DFT results

According to r²SCAN, ThIrGa in P$\bar{6}$2m has an atomic volume of 20.6 Å3/atom.
According to r2SCAN+D3, CsRbAu$_2$Cl$_6$ in I$\bar{4}$m2 has a ΔE$_f$ of -1.28 eV per atom.
According to PBEsol, LaBO$_3$ in Pnma has a net spin moment of 0.00 Bohr magnetons per atom.
According to r2SCANh, scheelite-type NaBiMo$_2$O$_8$ in I$\bar{4}$ has a ΔE$_f$ of -2.01 eV per atom.
According to HSE06, NaFe(SeO$_4$)$_2$ in C2/m has a redshift of the HSE06 gap E$_g$ upon FM alignment of the moments of 0.35 eV and a HSE06 electronic gap with all magnetic moments aligned parallel of 3.28 eV.
At the r2SCAN+U level, CaMnO6Tc2 in #11 shows a net spin moment of 0.00 Bohr magnetons per atom.
At the HSE06 level, Cs$_2$BaF$_4$ in I$\bar{4}$2d shows an atomic volume of 22.3 Å3/atom.
At the r2SCAN+U level, CaFe$_2$O$_4$ in P2$_1$ shows a net spin moment of 0.00 Bohr magnetons per atom.
At the PBE level, MgCN$_2$ in I$\bar{4}$2d shows an atomic volume of 7.8 Å3/atom.
At the r2SCAN+U level, K$_2$MnCl$_4$ in I$\bar{4}$2m shows a site magnetic moment (max.) of 4.35 μB, a volume magnetization μ$_{0M}$ of 0.20 T and a min(E$_{non}$-FM) − E$_{FM}$ of 0.0 meV per magnetic atom.
At the r²SCAN level, Fe$_9$Ge$_3$O$_{16}$ in Pm shows a ΔE$_f$ of -1.59 eV per atom.
According to r2SCAN+U, Sr$_3$Cr$_{10}$O$_{16}$ in Pmm2 (remark: the magnetic order is undecided) has a site magnetic moment (max.) of 3.00 μB, a volume magnetization μ$_{0M}$ of 0.00 T, a magnitude of the spin polarisation P at the Fermi energy of 1 % and a min(E$_{non}$-FM) − E$_{FM}$ of -83 meV per magnetic atom.